Computed values

3C-SiC (space group F-43m), Pb dopant on a Si site (PbSi), neutral defects, 1 × 10²⁰ cm⁻³, 300 K, RTA by PBEsol (partly with r²SCAN force constants) + T-matrix and Boltzmann transport (remark: the same calculation in r2SCAN missed its lab check; from a small supercell, whose images affect the defect strongly) -> 50% accumulation frequency of the lattice thermal conductivity 7.0 THz, phonon MFP Λ at κ_cum/κL = 50% 73 nm